DFT results

r2SCAN+rVV10 run on Fe3 Ge2 La1 in P6₃/mmc, #194, neutral interstitial O atom (Oᵢ), 36-atom simulation cell, with respect to the elemental phases (remark: doubtful: the cell's symmetry or starting geometry may have kept it from a lower structure) finished: formation energy E_f = -3.6 eV
LDA run on Ca2 Ni4 P3 Zn1 in P4̄m2, #115, neutral Ni vacancy (V(Ni)) (site 2 of 3), 30-atom simulation cell, with respect to the elemental phases (remark: doubtful: it includes the strain energy of another functional's geometry) finished: formation energy E_f = 1.3 eV
HSE06 run on Pd3 S2 Sb2 in I2₁3, #199, neutral antisite Sb on the S sublattice (Sb(S)), 28-atom simulation cell, with respect to the elemental phases (remark: doubtful: it includes the strain energy of another functional's geometry) finished: formation energy E_f = 0.5 eV
PBEsol run on F6 Na1 Rh1 Sr1 in P312, #149, neutral interstitial O atom (Oᵢ), 27-atom simulation cell, with respect to the elemental phases finished: formation energy E_f = 1.0 eV